crystal  space group  theory  result
Ni₂MgCeAs₂  P-3m1  r²SCAN  band centre from the Fermi level (filled shells, As 4s) -11.73 eV; electrons per atom (filled shells, As 4p) 4.0; band centre from the Fermi level (filled shells, As 4p) -3.96 eV
Cu₂Si₂AsP₃  C2  r²SCAN  band centre from the Fermi level (filled shells, As 4p) -3.25 eV; electrons per atom (filled shells, P 3p) 3.8; band centre from the Fermi level (filled shells, P 3p) -3.60 eV
Bi₄Cd₂YbSr  I4mm  r2SCAN+rVV10  band centre from the Fermi level (filled shells, Bi 6s) -11.02 eV; electrons per atom (filled shells, Bi 6p) 3.8; band centre from the Fermi level (filled shells, Bi 6p) -2.54 eV
Fe₂YBC  Cmcm  r²SCAN  band centre from the Fermi level (filled shells, C 2p) -3.33 eV
AlTi₂Sb₃  P-4m2  r²SCAN  band centre from the Fermi level (filled shells, Sb 5p) -3.14 eV
Y₆Sb₂As₃Te  C2/m  r2SCAN+rVV10  band centre from the Fermi level (filled shells, As 4s) -11.11 eV; electrons per atom (filled shells, As 4p) 4.0; band centre from the Fermi level (filled shells, As 4p) -3.03 eV; electrons per atom (filled shells, Te 5s) 1.6; band centre from the Fermi level (filled shells, Te 5s) -12.40 eV; electrons per atom (filled shells, Te 5p) 4.6
SnNp₃Cs₃S₈  R-3m  r2SCAN+rVV10  band centre from the Fermi level (filled shells, Sn 5s) -6.42 eV; electrons per atom (filled shells, Sn 5p) 1.8; electrons per atom (filled shells, S 3p) 4.7; band centre from the Fermi level (filled shells, S 3p) -3.05 eV
La₂GeS  R-3m  r2SCAN+rVV10  band centre from the Fermi level (filled shells, Ge 4p) -0.85 eV; electrons per atom (filled shells, S 3p) 4.7; band centre from the Fermi level (filled shells, S 3p) -3.74 eV
SrEuAu2Sb2  P-3m1  r2SCAN+rVV10  band centre from the Fermi level (filled shells, Sb 5s) -10.14 eV; electrons per atom (filled shells, Sb 5p) 4.1; band centre from the Fermi level (filled shells, Sb 5p) -3.22 eV
Bi₂Mg₂Yb  P-3m1  r2SCAN+rVV10  band centre from the Fermi level (filled shells, Bi 6p) -3.18 eV
CuLaAs₂  Fmm2  r²SCAN  band centre from the Fermi level (filled shells, As 4s) -10.82 eV; electrons per atom (filled shells, As 4p) 3.7; band centre from the Fermi level (filled shells, As 4p) -2.98 eV
Bi₅Sn₂In₄  C2/m  r2SCAN+rVV10  band centre from the Fermi level (filled shells, Sn 5p) -3.01 eV; electrons per atom (filled shells, Bi 6s) 1.8; band centre from the Fermi level (filled shells, Bi 6s) -10.72 eV; electrons per atom (filled shells, Bi 6p) 3.1; band centre from the Fermi level (filled shells, Bi 6p) -2.57 eV
SnUIn₂Te₄  P2/m  r2SCAN+rVV10  band centre from the Fermi level (filled shells, Te 5p) -2.76 eV
U₂NaCs₃Se₆  C2/m  r2SCAN+rVV10  band centre from the Fermi level (filled shells, Se 4p) -2.58 eV
PuCaTe₂  P-3m1  r2SCAN+rVV10  band centre from the Fermi level (filled shells, Te 5p) -3.54 eV
RhY₆P₂S₃  C2/m  r²SCAN  band centre from the Fermi level (filled shells, S 3p) -4.98 eV